formula & space group & system & theory & mean electron effective mass [m_e] \\
\hline
AlGaN2 & Pmn21 & 2 + 2 superlattice & PBE & 0.23 \\